Calculated properties

[ωB97X-D3(BJ)] gaseous GaF3(thf), name: trifluoro(tetrahydrofuran)gallium: largest F-Ga-O angle = 101 degrees